[r2SCAN, from the optical spectrum] ZnTi4N5 (space group I4/m, tetragonal): plasma energy of the free electrons = 4.87 eV
[DFT-r2SCAN] B1 thorium monoselenide: calculated band gap = 0.0 eV [observed: band gap = 0 eV (a metal, no gap)]
[r2SCAN+rVV10] Th(CN2)2 (space group Fddd): density = 5.69 g/cm³, energy above competing phases = -108 meV/atom, cohesive energy = 6.72 eV/atom
[DD-r2SCANH] beta-iron disilicide: calculated band gap = 1.2 eV [observed: band gap = 0.86 eV (β, quasidirect)]
[r2SCAN+U] BiMnAlO5 (space group Pbam, orthorhombic): volume = 11 Å³ per atom
[Boltzmann equation in PET-MAD, on a structure that the potential relaxed and DFT didn't, with Si's mass set to 65.4] ZnSiP2 (space group I-42d), temperature: 300, mass of: Si, mass: 65.4: share of the lattice thermal conductivity that is tunnelling between modes at 300 K by the Boltzmann equation in a learned potential, with one element's mass changed = 1.00 %, share of the heat-carrying phonons' scattering that is by four-phonon collisions at 300 K by the Boltzmann equation in a learned potential, with one element's mass changed = 8.0 %, free path beyond which half of the heat is carried at 300 K by the Boltzmann equation in a learned potential, with one element's mass changed = 431.1 nm, lattice thermal conductivity along a at 300 K by the Boltzmann equation in a learned potential, with one element's mass changed = 35.43 W/(m K), lattice thermal conductivity along b at 300 K by the Boltzmann equation in a learned potential, with one element's mass changed = 35.43 W/(m K), lattice thermal conductivity along c at 300 K by the Boltzmann equation in a learned potential, with one element's mass changed = 34.65 W/(m K)
[r2SCAN, intrinsic part, bands filled at 300 K] Bi6ZrTe5 (space group P-3m1, trigonal): spin Hall conductivity in r2SCAN with the spin along its own flow = 133 ħ/e S/cm, spin Hall conductivity in r2SCAN = 226 ħ/e S/cm
[r2SCAN, from the Fermi surface] ZnSb3O8 (space group Immm, orthorhombic): mean plasma frequency = 3.19 eV